PBEsol gives Rh/Rh(111), single adatom at a B-type step with alternating Rh and Mn edge atoms (remark: the adatom is metastable, as it's lower once it enters or rearranges the surface; the added element's arrangement is assumed) a distance to the closest Rh atom at the foot of the step of 2.52 Å, an AIM atomic charge at the step's foot of -0.13 e and a magnitude of the Hirshfeld-partitioned spin moment at the step foot of 0.09 Bohr magnetons.